First-principles data

Calculations on Ac2MgNi2 in P4/mbm with DFT (r2SCAN) yield a formation energy per atom of -0.17 eV/atom.
With DFT-PBE, we obtain for tetragonal Rh2RaSi2 in I4/mmm a formation energy per atom of -0.78 eV/atom.
Calculations on tetragonal Cu4RbS3 in P4/mmm with DFT (r2SCAN) yield a formation energy per atom of -0.52 eV/atom.
With DFT-PBEsol, we obtain for triclinic K2H2TeO5 in P-1 a formation energy per atom of -1.38 eV/atom.
Calculations on triclinic TiRb4O4 in P-1 with DFT (r2SCAN) yield a formation energy per atom of -2.21 eV/atom.
Calculations on NbSiAs2Te in P3m1 with r2SCAN+rVV10 yield a formation energy per atom of -0.33 eV/atom.
With r2SCAN+rVV10, we obtain for pre-perovskite lead titanate in I4/m a formation energy per atom of -2.58 eV/atom. In the lab, PbTiO3 (macedonite, P4mm) shows a formation enthalpy of -1198.7 kJ/mol (298.15 K).
With DFT (r2SCAN), we obtain for orthorhombic Zn2Ir2B in Amm2 a formation energy per atom of -0.21 eV/atom.